Within PET-OMAD-S (machine-learned potential), Ga5P3Sb2 (R3m) is found to have an elastic constant C44 of 32.06 GPa, a Poisson's ratio (Hill average) of 0.271, a Vickers hardness (empirical estimate) of 5.290 GPa, a longitudinal speed of sound in a polycrystal of 4.772 km/s, a transverse speed of sound in a polycrystal of 2.674 km/s and an elastic Debye temperature of 310.6 K. Within r²SCAN, CaAgCuSi2 (I-4m2, #119) (pressure: 1.5 GPa) is found to have a volume of 17 Å³/atom.